When Sr₂VReO₆ in I4/mmm is calculated with r²SCAN, the magnetic moment per atom is 0.00 μ_B/atom. When ThCl4 in I41/amd is calculated with r²SCAN+rVV10, the magnetic moment per atom is 0.00 μ_B/atom.